orthorhombic HfO2 (Pca21), Zr-on-Hf substitution complexed with a Si-on-Hf substitution (ZrHf–SiHf), charge +1, spin 1/2, about C1 symmetry, nucleus: Hf with 7 O at 2.10 to 2.24 Å, 3.62 Å from the atom with the most spin | r²SCAN on HSE06 geometries (remark: the electron may be partly the host's own; the isotropic part lacks core polarization) | isotropic hyperfine coupling constant of ¹⁷⁷Hf -9.63 MHz | dipolar ¹⁷⁷Hf hyperfine coupling constant T (A∥ = a_iso + 2T) 0.21 MHz